First-principles data

- MnCl$_{3}$ in #70: GGA-PBE maximum local magnetic moment 3.38 Bohr magnetons, spontaneous magnetization 0.00 T, energy change from FM to the most stable non-FM ordering -54 meV per magnetic atom